Computed values

r2SCAN gives a Ga atom (bonded to 4 O at 1.80 to 1.93 Å) in a-InGaZnO₄ (low density, 5.24 g/cc) (defect-free, melt-quenched sample 3) (remark: such values missed their lab check; a learned potential made the glass) a quadrupole coupling C_Q of ⁷¹Ga of 19.2 MHz and a field-gradient asymmetry η of 0.79.
r2SCAN gives a Ga atom (bonded to 4 O at 1.81 to 1.89 Å) (the higher in coupling of 2 such) in amorphous In-Ga-Zn oxide (In:Ga:Zn = 1:1:2) (defect-free, quenched sample 1) (remark: such values missed their lab check; a learned potential made the glass) a quadrupole coupling C_Q of ⁷¹Ga of 21.3 MHz and a field-gradient asymmetry η of 0.66.
LAK on r2SCAN geometries gives a Ga atom (with a share of the trapped electrons; neighbours O at 1.89, 1.90 and 1.93 Å; nearest metal In at 2.60 Å; 2.55 Å from the defect) at interstitial H (charge -1; as a hydroxyl; nearest metals Ga at 2.5 Å, In at 2.5 Å, Ga at 2.6 Å, Ga at 3.0 Å and Ga at 3.0 Å) in amorphous In-Ga-Zn oxide (In:Ga:Zn = 2:3:1) (remark: such values missed their lab check; a learned potential made the glass; it may ionize in a larger cell; metals trap two of the electrons, and in HSE06 such forms are almost never as stable as charge +1) a quadrupole coupling C_Q of ⁷¹Ga of 28.5 MHz and a field-gradient asymmetry η of 0.19.
r2SCAN gives a Ga atom (bonded to 4 O; 3.34 Å from the defect) at interstitial H (charge -1; as a hydroxyl; nearest metals Ga at 2.6 Å, In at 2.6 Å, In at 2.6 Å, In at 2.7 Å and In at 3.2 Å) in amorphous ternary oxide containing indium and gallium in a mole ratio of 1 to 1 (remark: such values missed their lab check; a learned potential made the glass; it may ionize in a larger cell; metals trap two of the electrons, and in HSE06 such forms are almost never as stable as charge +1) a quadrupole coupling C_Q of ⁷¹Ga of -20.6 MHz and a field-gradient asymmetry η of 0.49.
r2SCAN gives a Ga atom (bonded to 5 O at 1.81 to 2.04 Å) in amorphous In-Ga-Zn oxide (In:Ga:Zn = 1:3:2) (defect-free, quenched sample 7) (remark: such values missed their lab check; a learned potential made the glass) a quadrupole coupling C_Q of ⁷¹Ga of -15.2 MHz and a field-gradient asymmetry η of 0.32.
LAK on r2SCAN geometries gives a Ga atom (bonded to 5 O at 1.87 to 2.07 Å) in In-Ga-Zn oxide (amorphous, 3:1:2 metal atomic ratio) (defect-free, melt-quenched sample 4) (remark: such values missed their lab check; a learned potential made the glass) a quadrupole coupling C_Q of ⁷¹Ga of -13.1 MHz.
LAK on r2SCAN geometries predicts that a Ga atom (bonded to 5 O; 2.45 Å from the defect) at interstitial H (charge -1; as a hydroxyl; nearest metals Ga at 2.4 Å, Ga at 2.7 Å, Ga at 3.6 Å, Ga at 3.7 Å and Ga at 3.7 Å) in amorphous Ga2O3 (remark: such values missed their lab check; a learned potential made the glass; metals trap two of the electrons, and in HSE06 such forms are almost never as stable as charge +1) has a quadrupole coupling C_Q of ⁷¹Ga of 9.3 MHz.
LAK on r2SCAN geometries gives a Ga atom (bonded to 3 O and 1 H; to 4 O without the defect; 1.49 Å from the defect) at an O vacancy holding one H (charge -1; as H on metal; the missing O was bonded to 2 Ga and 2 Zn; nearest metals Ga at 1.5 Å, Ga at 1.6 Å, Zn at 1.9 Å, Zn at 2.4 Å and Zn at 2.9 Å) in amorphous ternary oxide containing gallium and zinc in a mole ratio of 1 to 1 (remark: such values missed their lab check; a learned potential made the glass; metals trap two of the electrons, and in HSE06 such forms are almost never as stable as charge +1) a quadrupole coupling C_Q of ⁷¹Ga of 9.7 MHz.